First-principles data

When an interstitial lithium atom in rhombohedral Sr₄HfO₆ (R3̄c) is calculated with r2SCAN, against HSE06's band edges, the donor ionization energy ΔED from the conduction band edge is 0.64 eV and the deepest defect level measured from the nearest band edge is 0.64 eV.

When an interstitial copper atom in monoclinic ordered Sc₀.₂₅Al₀.₇₅N (Cm) is calculated with r2SCAN, against HSE06's band edges, the donor ionization energy ΔED from the conduction band edge is 1.13 eV and the deepest defect level measured from the nearest band edge is 1.13 eV.

We ran r2SCAN, against HSE06's band edges on an interstitial hydrogen atom in monoclinic Li₂Ga₂TeSe₃ (C2) and found that its donor ionization energy ΔED from the conduction band edge is 1.38 eV, its deepest defect level measured from the nearest band edge is 1.38 eV, its acceptor charge transition level referenced to the VBM is 1.55 eV and its formation energy of H_i⁺ at the VBM is 0.48 eV.

We ran r2SCAN, against HSE06's band edges on a substitutional zinc impurity at the bismuth site in triclinic La₄Bi₂O₉ (P1) and found that its donor ionization energy ΔED from the conduction band edge is 2.89 eV, its acceptor charge transition level referenced to the VBM is 0.76 eV and its deepest defect level measured from the nearest band edge is 0.76 eV.

When interstitial As in orthorhombic CaTiO3 (Pnma) is calculated with r2SCAN, against HSE06's band edges, the donor ionization energy ΔED from the conduction band edge is 0.15 eV, the acceptor charge transition level referenced to the VBM is 3.78 eV and the deepest defect level measured from the nearest band edge is 1.80 eV.

We ran a hydrogen-like model (on r2SCAN+rVV10's band mass) on an interstitial copper atom in monoclinic Ag₂HgGeTeSe₃ (Cm) (remark: a hydrogen-like estimate) and found that its donor ionization energy ΔED from the conduction band edge is 0.01 eV and its deepest defect level measured from the nearest band edge is 0.01 eV.

We ran r2SCAN, against HSE06's band edges on a substitutional vanadium impurity at the boron site in chalcopyrite CuBSe₂ and found that its donor ionization energy ΔED from the conduction band edge is 2.05 eV, its acceptor charge transition level referenced to the VBM is 1.75 eV and its deepest defect level measured from the nearest band edge is 0.64 eV.

We ran r2SCAN, against HSE06's band edges on a substitutional copper impurity at the aluminum site in monoclinic Y₄Al₂O₉ and found that its donor ionization energy ΔED from the conduction band edge is 4.98 eV, its acceptor charge transition level referenced to the VBM is 2.40 eV, its deepest defect level measured from the nearest band edge is 2.40 eV, its defect emission peak energy is 2.53 eV and its classical barrier for nonradiative carrier capture is 1.45 eV.

When a substitutional arsenic impurity at the tellurium site in orthorhombic BaTe₂O₆ (Cmcm) is calculated with r2SCAN, against HSE06's band edges, the donor ionization energy ΔED from the conduction band edge is 1.84 eV, the acceptor charge transition level referenced to the VBM is 1.53 eV and the deepest defect level measured from the nearest band edge is 1.53 eV.

We ran r2SCAN, against HSE06's band edges on interstitial F in Hf2ON2 (P1) and found that its donor ionization energy ΔED from the conduction band edge is 2.28 eV, its acceptor charge transition level referenced to the VBM is 0.80 eV and its deepest defect level measured from the nearest band edge is 0.80 eV.

We ran r2SCAN+rVV10, against HSE06's band edges on an interstitial nitrogen atom in rhombohedral CdIn₄Sb₄Se (R3m) and found that its donor ionization energy ΔED from the conduction band edge is 0.23 eV, its acceptor charge transition level referenced to the VBM is 0.30 eV and its deepest defect level measured from the nearest band edge is 0.08 eV.

When a substitutional vanadium impurity at the aluminum site in tetragonal AgHg₂AlS₄ (I4̄2m) is calculated with r2SCAN, against HSE06's band edges, the donor ionization energy ΔED from the conduction band edge is 0.56 eV and the deepest defect level measured from the nearest band edge is 0.78 eV.

When a substitutional yttrium impurity at the tin site in 4H-SnS₂ is calculated with r2SCAN+rVV10, against HSE06's band edges, the donor ionization energy ΔED from the conduction band edge is 1.40 eV, the acceptor charge transition level referenced to the VBM is 0.75 eV, the deepest defect level measured from the nearest band edge is 0.75 eV, the defect emission peak energy is 1.05 eV and the classical barrier for nonradiative carrier capture is 0.52 eV.

When an interstitial lithium atom in cubic ordered Ge₀.₁₂₅Si₀.₈₇₅ (P4̄3m) is calculated with a hydrogen-like model (on r2SCAN's band mass) (remark: a hydrogen-like estimate), the donor ionization energy ΔED from the conduction band edge is 0.03 eV and the deepest defect level measured from the nearest band edge is 0.03 eV.

When an interstitial zinc atom in orthorhombic Ba₅Sc₆O₁₄ (Cmc2₁) is calculated with r2SCAN, against HSE06's band edges, the donor ionization energy ΔED from the conduction band edge is 1.53 eV, the acceptor charge transition level referenced to the VBM is 4.57 eV and the deepest defect level measured from the nearest band edge is 1.53 eV.

We ran r2SCAN, against HSE06's band edges on interstitial O in Sn3GeO8 (Immm) and found that its donor ionization energy ΔED from the conduction band edge is 2.07 eV and its deepest defect level measured from the nearest band edge is 0.80 eV.

We ran a hydrogen-like model (on r2SCAN+rVV10's band mass) on an interstitial bromine atom in rhombohedral HgGaSbTe (R3m) (remark: a hydrogen-like estimate) and found that its donor ionization energy ΔED from the conduction band edge is 0.00 eV and its deepest defect level measured from the nearest band edge is 0.00 eV.

We ran a hydrogen-like model (on r2SCAN's band mass) on a substitutional tin impurity at the boron site in tetragonal NaB₃ (P4/mbm) (remark: a hydrogen-like estimate) and found that its donor ionization energy ΔED from the conduction band edge is 0.09 eV and its deepest defect level measured from the nearest band edge is 0.09 eV.

When a substitutional germanium impurity at the vanadium site in monoclinic SnV₄O₁₂ (C2) is calculated with r2SCAN, against HSE06's band edges, the donor ionization energy ΔED from the conduction band edge is 2.45 eV, the acceptor charge transition level referenced to the VBM is 1.79 eV, the deepest defect level measured from the nearest band edge is 1.79 eV, the defect emission peak energy is 1.55 eV and the classical barrier for nonradiative carrier capture is 0.46 eV.

When an oxygen interstitial in ferroelectric orthorhombic HfO₂ is calculated with r2SCAN, against HSE06's band edges, the donor ionization energy ΔED from the conduction band edge is 5.31 eV, the acceptor charge transition level referenced to the VBM is 2.20 eV and the deepest defect level measured from the nearest band edge is 2.20 eV.

When an interstitial phosphorus atom in brookite TiO₂ (Pbca) is calculated with a hydrogen-like model (on r2SCAN's band mass) (remark: a hydrogen-like estimate), the donor ionization energy ΔED from the conduction band edge is 0.01 eV.

When a substitutional yttrium impurity at the zirconium site in o-Zr₃N₄ is calculated with r2SCAN, against HSE06's band edges, the donor ionization energy ΔED from the conduction band edge is 1.94 eV, the acceptor charge transition level referenced to the VBM is 0.05 eV and the deepest defect level measured from the nearest band edge is 0.05 eV.

When a substitutional nickel impurity at the indium site in triclinic Cu₂InAlSeS₃ (P1) is calculated with r2SCAN, against HSE06's band edges, the donor ionization energy ΔED from the conduction band edge is 1.75 eV, the acceptor charge transition level referenced to the VBM is 0.93 eV and the deepest defect level measured from the nearest band edge is 0.93 eV.

When a substitutional rhodium impurity at the ruthenium site in FeSi-type RuSi (P2₁3) is calculated with r2SCAN, against HSE06's band edges, the donor ionization energy ΔED from the conduction band edge is 0.15 eV and the deepest defect level measured from the nearest band edge is 0.15 eV.

When an interstitial gold atom in orthorhombic Y₃AlO₆ (Cmc2₁) is calculated with r2SCAN, against HSE06's band edges, the donor ionization energy ΔED from the conduction band edge is 2.46 eV, the acceptor charge transition level referenced to the VBM is 3.61 eV and the deepest defect level measured from the nearest band edge is 2.46 eV.

When a substitutional lithium impurity at the indium site in rhombohedral In₆MoO₁₂ (R3̄) is calculated with r2SCAN, against HSE06's band edges, the donor ionization energy ΔED from the conduction band edge is 2.08 eV, the acceptor charge transition level referenced to the VBM is 1.59 eV and the deepest defect level measured from the nearest band edge is 1.59 eV.

We ran r2SCAN, against HSE06's band edges on Nb on Ta's site in Li5TaO5 (C2/m) and found that its donor ionization energy ΔED from the conduction band edge is 4.54 eV, its acceptor charge transition level referenced to the VBM is 4.81 eV, its deepest defect level measured from the nearest band edge is 0.82 eV, its defect emission peak energy is 3.00 eV and its classical barrier for nonradiative carrier capture is 1.46 eV.

When a substitutional chromium impurity at the silver site in monoclinic Ag₂CdSnSeS₃ (Cm) is calculated with r2SCAN+rVV10, against HSE06's band edges, the donor ionization energy ΔED from the conduction band edge is 0.18 eV, the deepest defect level measured from the nearest band edge is 0.18 eV, the defect emission peak energy is 0.78 eV and the classical barrier for nonradiative carrier capture is 0.88 eV.

When V on W's site in YWN3 (C2/c) is calculated with r2SCAN, against HSE06's band edges, the donor ionization energy ΔED from the conduction band edge is 2.32 eV, the acceptor charge transition level referenced to the VBM is 1.05 eV and the deepest defect level measured from the nearest band edge is 1.05 eV.

When a substitutional zinc impurity at the bismuth site in orthorhombic Bi₂TeO₆ (Cmce) is calculated with r2SCAN, against HSE06's band edges, the donor ionization energy ΔED from the conduction band edge is 2.02 eV, the acceptor charge transition level referenced to the VBM is 0.81 eV and the deepest defect level measured from the nearest band edge is 0.81 eV.

We ran r2SCAN, against HSE06's band edges on a nitrogen interstitial in orthorhombic Ta₃N₅ (Cmcm) and found that its donor ionization energy ΔED from the conduction band edge is 1.21 eV, its acceptor charge transition level referenced to the VBM is 2.14 eV and its deepest defect level measured from the nearest band edge is 1.02 eV.

When an interstitial hydrogen atom in tetragonal Pb₃O₄ (P4₂/mbc) is calculated with r2SCAN, against HSE06's band edges, the donor ionization energy ΔED from the conduction band edge is 0.45 eV, the deepest defect level measured from the nearest band edge is 0.45 eV, the acceptor charge transition level referenced to the VBM is 1.64 eV and the ΔE_form(H_i, q = +1, EF = E_VBM) for a H₂ gas reservoir is -1.11 eV.